Computed values

With PBEsol on HSE06 geometries, we obtain for the C-F pair (C_O–F_O) in ordered Hf0.5Zr0.5O2 [Pc, monoclinic] (polar orthorhombic phase, Hf and Zr in alternate (001) planes, charge -2, spin 1/2, on the O site with 1 Hf and 2 Zr at a mean 2.11 Å and the O site with 2 Hf and 2 Zr at a mean 2.19 Å, about C1 symmetry, nucleus: F with 2 Zr at 2.14 to 2.37 Å and 1 Hf at 2.27 Å, part of the defect, 2.14 Å from the atom with the most spin) (remark: in a test radical the isotropic part was over 25% off the all-electron value) a Fermi contact hyperfine constant for ¹⁹F of -3.19 MHz and an anisotropic ¹⁹F hyperfine constant b (A∥ = a + 2b) of 8.30 MHz. Calculations on the F-Hf pair (F_O–Hf_Y) in cubic yttrium oxide (charge -1, spin 1/2, on the Y site with 6 O at a mean 2.28 Å, about C1 symmetry, nucleus: F with 3 Y at 2.26 to 2.38 Å, part of the defect, 2.32 Å from the atom with the most spin) with HSE06 (remark: in a test radical the isotropic part was over 25% off the all-electron value) yield a Fermi contact hyperfine constant for ¹⁹F of 9.85 MHz and an anisotropic ¹⁹F hyperfine constant b (A∥ = a + 2b) of 2.04 MHz. Calculations on F on O's site next to F on O's site in HfO2 [Pca21] (charge +1, spin 1/2, on the O site with 3 Hf at a mean 2.10 Å and the O site with 3 Hf at a mean 2.10 Å, about C1 symmetry, nucleus: F with 3 Hf at 2.17 to 2.34 Å, part of the defect, 2.17 Å from the atom with the most spin) with HSE06 (remark: this charge is never the stable one; the electron may be partly the host's own; in a test radical the isotropic part was over 25% off the all-electron value) yield a Fermi contact hyperfine constant for ¹⁹F of 11.9 MHz and an anisotropic ¹⁹F hyperfine constant b (A∥ = a + 2b) of 4.74 MHz. With PBEsol on HSE06 geometries, we obtain for the F-Mg pair (F_N–Mg_Ga) in α-gallium nitride (charge 0, spin 1/2, about C1 symmetry, nucleus: F with 1 Mg at 1.99 Å and 2 Ga at 2.02 to 2.03 Å, part of the defect, 2.69 Å from the atom with the most spin) (remark: this charge is never the stable one; in a test radical the isotropic part was over 25% off the all-electron value) a Fermi contact hyperfine constant for ¹⁹F of 1138 MHz and an anisotropic ¹⁹F hyperfine constant b (A∥ = a + 2b) of 84.0 MHz. With r2SCAN on HSE06 geometries, we obtain for the F-Ti pair (F_O–Ti_Mg) in rock-salt magnesium oxide (charge 0, spin 3/2, about Cs symmetry, nucleus: F with 3 Mg at 2.00 to 2.04 Å and 1 Ti at 2.28 Å, part of the defect, 2.28 Å from the atom with the most spin) (remark: in a test radical the isotropic part was over 25% off the all-electron value) a Fermi contact hyperfine constant for ¹⁹F of 228 MHz and an anisotropic ¹⁹F hyperfine constant b (A∥ = a + 2b) of -12.6 MHz.